Computed values

NTa (Fm-3m, No. 225), unsupported nanowire of diameter 0.99 nm with its axis along [100], made, longitudinal transport at 300 K, one 32-atom Ta16N16 unit per period; RPBE on rescaled r2SCAN geometries (remark: not checked against measurements; functionals differ widely on its moments); ballistic conductance 9.04 G₀; Sharvin conductance per unit cross section G_Sh/A 0.889 ×10¹⁵ S/m²; ratio of ballistic conductance per cross-sectional area to that of the bulk 0.612; conductivity relative to bulk at the same constant relaxation time 0.323; percentage of ballistic conductance carried by majority-spin electrons 54 %
zincblende GaP, nitrogen–sulfur defect pair (N_P–S_P), charge +1, Cs symmetry, atom: the defect's N, with 4 Ga as neighbours; DFT (r2SCAN); highest local vibrational mode (LVM) frequency with only this atom allowed to move 492 cm⁻¹; single-atom vibrational frequency along the axis of intermediate stiffness with all other atoms frozen 462 cm⁻¹; Einstein-oscillator wavenumber ν̃_E for one atom vibrating along its axis of smallest force constant in an otherwise rigid lattice 444 cm⁻¹
HfO2(-111) (monoclinic, hydroxylated, terminal OH 2.3/nm², bridging OH 2.3/nm²), band of the bend of OH bonded to two Hf (the 2nd highest in wavenumber of 3 such; one mode per cell) at the reacting site after the step O-H* + HfBr4 → O-HfBr3* + HBr, simulation cell of 1.3 nm²; rev-vdW-DF2 (remark: such values missed their lab check in r2SCAN+rVV10; the product may have lower forms); vibrational frequency in the harmonic approximation 933 cm⁻¹
H/Si(100)-(2×1) at 1 ML coverage (one H on each dimerized Si), band of the symmetric N-C stretch of CH2 bonded to C and N (mixed with the C-C stretch of CH3 bonded to C; rock of CH3 bonded to C; the higher in wavenumber of 2 such; one mode per cell) at the reacting site after the step Si-H* + Hf(NEt2)4 → Si-Hf(NEt2)3* + HNEt2, simulation cell of 1.2 nm²; DFT (PBEsol) (remark: the product may have lower forms); mean bond distance of the stretching bonds 1.457 angstrom
α-cristobalite SiO2(101) with 4.9 single silanols per nm², Si atom (in C4H13N2O3Si; bonded to H and 2 N, and to O of the surface) of the adsorbed product of the step O-SiH(NMe2)2* + O3 → O-SiH(NMe2)(NMeCH2-OOOH)* (earlier: SiH(NMe2)3 binds at O-H and loses NMe2 as HNMe2), coverage 0.61 per nm²; r2SCAN ΔSCF on r2SCAN+rVV10 geometries (remark: not checked against measurements; the product may have lower forms); Si 2p3/2 core-level binding energy shift relative to Si bonded to H and 3 N in SiH(NMe2)3 vapor 1.29 eV; initial-state part of the Si 2p3/2 shift (relative to Si bonded to H and 3 N in gaseous SiH(NMe2)3) 1.75 eV; final-state (screening) part of the Si 2p3/2 shift (relative to Si bonded to H and 3 N in gaseous SiH(NMe2)3) -0.46 eV
interstitial carbon just below the silicon-terminated (021) surface of ZrSi2, axes c < a < b, 1.6 C atoms/nm², most stable site 2.58–5.16 Å below the surface; RPBE on rescaled rev-vdW-DF2 geometries (remark: the same calculation in rev-vdW-DF2 missed its lab check on pure metals); ΔE_abs of C vs. gas-phase CH4 − 2 H2 (negative = exothermic) 3.86 eV; relative energy vs. surface C 2.06 eV
an O vacancy with added NH near the interface of amorphous SiO2 on β-Ga2O3(-201), 1.0 Å into the β-Ga2O3 from interface 1; hybrid DFT (HSE06) (remark: one site in one model; the passivant doesn't stay bonded at the defect); net spin moment, q = +4 2 μB; largest Hirshfeld atomic magnetic moment, on N, in charge state +4 1.01 μB
[Ru(C3H2O4)3]³⁻ in aqueous solution, octahedral, doublet, ligand bound by 6 carboxyl O; ligand, in any protonation state: malonate; ωB97M-V/SMD//B3LYP-D4 with no outer waters; smallest Wiberg bond index for carboxy O atoms bound to Ru 0.38; WBI_max for Ru–O(carboxyl) 0.42
amorphous InGaZnO4 slab bearing 6.9 OH per square nanometer of surface, band of the O-H stretch of hydrogen-bonded OH bonded to two Zn (one mode per cell) at the reacting site before the step O-H* + O-AlCl2* → (O)2AlCl* + HCl (earlier: AlCl3 monomer binds at O-H and loses Cl as HCl), simulation cell of 1.2 nm²; rev-vdW-DF2 (remark: not checked against measurements; one small patch, and a learned potential made the glass; other bonds also changed, which the equation doesn't show); out-of-plane IR intensity per cell 21 km/mol
single Sc atom on freestanding 1T-TiS2 monolayer with two S vacancies at nearest sites on opposite faces; RPBE on r2SCAN+rVV10 geometries (remark: the same calculation in r2SCAN+rVV10 missed its lab check; the empty opening is metastable; at its deepest site the atom has taken the place of one Ti, which it pushed off); depth of the deepest binding site below the free-atom energy (positive if bound) 5.06 eV; energy change from an adatom on the pristine sheet to the most stable site 0.49 eV
amorphous phase of Si4O5N2, reaction Si-N + H2 → Si-H + H-N of one molecule with one Si-N bond, in the product, for one typical 1.71 Å Si–N bond, with the attacked Si bonded to 1 O and 3 N and the leaving N to 3 Si at 113° and 119° to the bond; r2SCAN+rVV10 (remark: a learned potential made the glass; the attacked bond doesn't fully break); QTAIM charge of the attacked Si center 3.05 e; q_Bader(leaving N) -2.04 e; Bader charge of the molecule-derived attacking H -0.69 e; net atomic charge of the transferred H from Bader analysis 0.48 e
a-In–Ga–Zn–O with cation ratio In:Ga:Zn = 1:2:1, Ga atom (neighbours O at 1.83, 1.88 and 1.94 Å; nearest metal Zn at 2.96 Å; 1.9 Å from the defect) with the most spin in its sphere at an O vacancy (charge +1; the missing O was bonded to 3 Ga; nearest metals Ga at 1.8 Å, Ga at 1.9 Å, Ga at 2.2 Å, Zn at 2.8 Å and Ga at 3.5 Å); LAK on r2SCAN geometries (remark: not checked against measurements; a learned potential made the glass; the isotropic part lacks core polarization; this form is never the stable one in HSE06); ⁶⁹Ga isotropic hyperfine coupling constant 2727 MHz; smallest-magnitude principal value of the ⁶⁹Ga hyperfine tensor 2642 MHz; principal ⁶⁹Ga HFCC (middle in magnitude) 2644 MHz; ⁶⁹Ga hyperfine coupling A_zz (largest-magnitude principal value) 2895 MHz
Ga2O3 (amorphous), O atom (bonded to 4 Ga; to 3 Ga without the defect; 3.49 Å from the defect) at an O vacancy with one H 2.9 Å away (charge -1; as H on metal; the missing O was bonded to 3 Ga; the metals nearest to the vacant site are Ga at 1.3 Å, Ga at 1.6 Å, Ga at 2.6 Å, Ga at 3.5 Å and Ga at 3.5 Å); DFT (r2SCAN) (remark: not checked against measurements; a learned potential made the glass; metals trap two of the electrons; without the cell's charged background, about 0.2 eV higher per unit of positive charge; with the core hole its sign may differ); O 1s XPS binding energy shift (initial-state approximation) referenced to the mean of all O sites in the defect-free film -0.23 eV; change in the atom's initial-state O 1s binding energy on introducing the defect -0.48 eV
TS for gas-phase protolytic ligand exchange between ZrCl4 and CH3C(O)OH forming Zr(CH3C(O)O)Cl3 with release of HCl, singlet PES; ωB97X-D3(BJ); r_H–Cl (forming bond) 1.35 angstrom; Mayer bond order of the forming H-Cl bond 0.80
unsupported (111) nanosheet comprising 6 cationic layers of orthorhombic Pca21-Hf0.5Zr0.5O2, polar axis c, Hf and Zr in alternate planes, with 1 × (OH⁻ added on the positive face and H⁺ added on the negative face), doped with 2 Gd for Hf and 1 O vacancy per 45 Å² cell, dopants in the outermost cation layer at the polarization's positive face; one-shot HSE06 on r2SCAN+rVV10 orbitals and geometries (remark: not checked against measurements; includes a lasting rearrangement of the host; sensitive to the arrangement of H; the k-mesh can miss a band edge; 4f levels left out); ionization potential of the positively poled surface 6.77 eV; ionisation potential at the negatively polarised face 7.03 eV; electron affinity (positive polarization face) 1.15 eV; electron affinity (negative polarization face) 1.41 eV; calculated E_g (counting any surface states) 5.62 eV
initially bare NiSi(010), in the setting Pnma, whose b is the shortest axis, after adsorbing 7.1 N per nm², 1.13 nm² cell; r2SCAN+rVV10 (remark: a rebuilt layer, which a real surface needn't reach; the starting surface has a lower form); initial mean Bader charge of surface Ni later bonded to 1 added N -0.48 e; mean atoms-in-molecules (AIM) Bader charge after the modification for surface Ni having 1 added N in its coordination shell -0.29 e; initial mean bond distance to back-bonded Si neighbors, intact bonds, for surface Ni that takes up 1 added N 2.306 angstrom; mean bond distance from surface Ni carrying 1 added N to its back-bonded Si neighbours, intact bonds, after modification 2.343 angstrom
HfN/Ga0.67Sc0.33N/HfN stack in short circuit ((0001)-oriented wurtzite film, Hf-terminated (111) electrodes), thickness: 8 cation planes, alloy ordering: zigzag chains of the minority cation, electrodes: B1 HfN strained to the film, domain state: single; RPBE on r2SCAN+rVV10 geometries (remark: not checked against measurements; an interface reacted; sensitive to the k-mesh); out-of-plane electric field in the film (negative when opposite to the polarization) -1.5 MV/cm
a-InZnO (In:Zn = 1:1), Zn atom (bonded to 4 O; to 5 O without the defect; 2.08 Å from the defect) at an O vacancy (charge +2; the missing O was bonded to 2 In and 2 Zn; nearest metals Zn at 2.1 Å, Zn at 2.2 Å, In at 2.3 Å, In at 2.8 Å and In at 3.3 Å); LAK on r2SCAN geometries (remark: such values missed their lab check; a learned potential made the glass); ⁶⁷Zn NMR quadrupolar coupling parameter C_Q 10.9 MHz
reactant-side complex (gas-phase protolysis, RuOF4 + CH3OH → RuO(CH3O)F3 + HF), S = 0; r2SCAN-D4//ωB97X-D3(BJ) (remark: not checked against measurements); 298 K enthalpy referenced to the isolated reactants -64.6 kJ mol⁻¹
monoclinic O2Zr, carbon–yttrium defect pair (C_O–Y_Zr), charge 0, spin 1/2, on the O site with 3 Zr at a mean 2.09 Å, about C1 symmetry, nucleus: C with 1 O at 1.44 Å, 2 Zr at 2.15 to 2.25 Å and 1 Y at 2.87 Å, part of the defect and with the most spin; r2SCAN on HSE06 geometries (remark: in a test radical the isotropic part was over 25% off the all-electron value); isotropic HFCC for ¹³C 141 MHz; axial component b of the carbon-13 hyperfine tensor (A∥ = a + 2b) 63.8 MHz
reaction C2H4* → 2 CH2* on Al/Cu-terminated θ-CuAl2(101); rev-vdW-DF2 (remark: the saddle has no imaginary mode on a rigid slab); length of the breaking C-C bond at the TS 2.29 angstrom; net Bader charge of the adsorbate at the transition state -1.45 e; ΔE_ZPE‡ for the forward reaction -0.06 eV
F-terminated bixbyite Y2O3(111) (3.1 F nm⁻²), reaction Y* + 3 F* + 2 CH3OH(g) → Y vacancy + YF(OCH3)2(g) + 2 HF(g) at a top Y atom (originally bonded to 3 O and 3 F), cell area 1.94 nm²; r2SCAN+rVV10 (remark: this method missed its lab check on which materials etch); ΔE_overall per atom removed 9.90 eV
amorphous In-Ga-Zn oxide (In:Ga:Zn = 10:1:1), O atom (bonded to 4 In; 2.99 Å from the defect) at an O vacancy (charge 0; the missing O was bonded to 4 In; nearest metals In at 1.8 Å, In at 2.0 Å, In at 2.4 Å, In at 2.7 Å and In at 3.9 Å); HSE06 on r2SCAN geometries (remark: such values missed their lab check; a learned potential made the glass); nuclear quadrupole coupling constant C_Q of ¹⁷O 1.89 MHz
the reaction Rh(Me-amd)(CO)2* → Rh(CH3NC(CH3)NCH2)(CO)2* + H* on Rh(111) precovered with 6.4 CH3 per nm², 1.57 nm² cell, Me-amd: N,N'-dimethylacetamidinate; RPBE//rev-vdW-DF2 (remark: any barrier to entering the layer is left out); transition-state energy relative to the gas-phase reactant 1.43 eV
reaction Co(iPr-amd)2(g) + SiH3CH3(g) → CoSi(s) + 4 CH3CCH(g) + 2 CH3CN(g) + 1/2 C2H4(g) + 8 H2(g) + N2(g), iPr-amd: N,N'-diisopropylacetamidinate; ωB97M-V with measured sublimation enthalpies and rev-vdW-DF2's formation energy of the solid (remark: this method missed its lab check); change in enthalpy on reaction, ΔH, at 298 K 10.63 eV
a-InGaO (In:Ga = 2:1), Ga atom (bonded to 5 O at 1.86 to 2.35 Å), quenched structure 7, no defects; LAK on r2SCAN geometries (remark: such values missed their lab check; a learned potential made the glass); nuclear quadrupole coupling constant C_Q of ⁷¹Ga 19.8 MHz
the aqueous cleavage of the Si-O bond of Si(OH)3-OSi(CH3)3 (a cluster model of a silylated oxide or low-k film) by water (helped by H3PO4), 3 further explicit waters, etchant at 1 mol/L, associative path; ωB97M-V/SMD//B3LYP-D4 (remark: this method missed its lab check; the change with temperature is unreliable); maximum Gibbs energy rise from the reactants or any minimum to a later transition state at 80 °C 93.9 kJ mol⁻¹; decadic logarithm of the Eyring–Polanyi rate per bond in s⁻¹ at 80 °C with etchant at 1 mol dm⁻³ -1.0; maximum Gibbs energy rise from the reactants or any minimum to a later transition state at 160 °C 112.7 kJ mol⁻¹; decadic logarithm of the Eyring–Polanyi rate per bond in s⁻¹ at 160 °C with etchant at 1 mol dm⁻³ -0.6
bare Ir(111), ordered monolayer of the phosphonic acid C18H39O3P (R-PO(OH)2 → RPO3H* + ½ H2, R = octadecyl), 4.49 molecules per nm², 2 per cell; BEEF-vdW on rev-vdW-DF2 geometries (remark: this kind of calculation missed its lab check; such changes were mostly too negative; a proton has passed between the heads, so the equation gives their average form); change in work function after coating (Δφ) -2.27 eV
a-GaZnO (Ga:Zn = 5:1), Ga atom (bonded to 4 O at 1.81 to 1.86 Å) (the 2nd highest in coupling of 3 such), quenched structure 8, no defects; r2SCAN with semicore states (remark: such values missed their lab check; a learned potential made the glass); nuclear quadrupole coupling constant C_Q of ⁷¹Ga 10.8 MHz
wurtzite AlN (P63mc), Zr on Al's site, charge -1, 2 unpaired electrons, no free-carrier scattering, 1e20 defects/cm³, averaged over directions; HSE06 (partly with r2SCAN force constants) + T-matrix and Boltzmann transport (remark: the same calculation in r2SCAN missed its lab check on dopants that give free carriers; the defect's scattering is probably a little low; leaves out scattering by the defect's spin or reorientation; from a small supercell, whose images affect the defect strongly); lattice thermal conductivity reduction at 300 K 66 %; thermal resistivity increment ΔW (300 K) 5.8 m K/kW
rutile GeO2:Nb (P42/mnm) with Nb_Ge on 4.17% of Ge sites, 1.5×10²¹ cm⁻³, periodically doped with neutral impurities, r2SCAN cell parameters from before doping, excluding SOC; LAK on r2SCAN geometries (remark: not checked against measurements; other states lie between the host-like edges); calculated change in the gap between the host-like VBM and CBM on doping 0.232 eV
a-GaZnO (Ga:Zn = 1:5), O atom (bonded to 4 Zn; 3.83 Å from the defect) at an O vacancy holding two H (charge +2; as one H on metal and a hydroxyl; the missing O was bonded to 1 Ga and 3 Zn; nearest metals Ga at 1.8 Å, Zn at 1.9 Å, Zn at 2.5 Å, Ga at 3.2 Å and Zn at 3.2 Å); HSE06 on r2SCAN geometries (remark: such values missed their lab check; a learned potential made the glass); nuclear quadrupole coupling constant C_Q of ¹⁷O 1.92 MHz